Calculated properties

Co4Pt2Cu in R-3m; PET-OMat-S (machine-learned potential); K0 195 GPa
tetragonal Al2ScSi in P4/mmm, Ni(Al), site fraction 1/16; DFT-PBEsol; substitutional energy -0.71 eV
orthorhombic ordered Ta0.5Nb0.5Mo(010) slab in Cmm2, slab thickness = 11.4 Å; DFT-HSE06; theoretical electronic band gap 0.00 eV
tetragonal Zn6AuMn in P4/mmm; DFT-r2SCAN (remark: doubtful); spin polarization ratio near the Fermi energy -28.18 %
triclinic NiCa2Te4O10Cl2 in P-1, Cl(i)^×, 38 atoms per supercell; DFT-PBEsol; maximum host-atom displacement 2.076 angstrom
orthorhombic Au2Pt2La in Immm; MS-B86bl; theoretical electronic band gap 0.00 eV
Zn3SSeTe in Imm2, (100) surface, 6.1 Å film; HSE06@PBE; theoretical minimum direct band gap 2.397 eV
orthorhombic Al4RhRu3 in Fmmm; DFT (LDA) (remark: doubtful); electronic DOS in a window of about ±0.4 eV centered on the Fermi energy 0.596 states/eV per atom
cubic CdSe in Fm-3m, Li(Cd), Li doping level: 12.5%; DFT-r2SCAN; a-axis lattice constant 5.660 angstrom; mean distance between the dopant and its 6 nearest neighbours 2.824 angstrom; ΔV/V (per-atom volumes) -1.869 %
fluorite-type PtSn2 in Fm-3m; PET-MAD-S 1.6 (machine-learned potential); K0 78 GPa
trigonal ordered Sr0.25Ca0.75Zn2 in P3m1; SG4; electronic DOS in a window of about ±0.4 eV centered on the Fermi energy 0.473 states/eV per atom
hexagonal ZnCdMgS3 in P63mc; DFT-HSE06; theoretical minimum direct band gap 2.822 eV; reciprocal of the direction-averaged inverse hole effective mass 0.655 m₀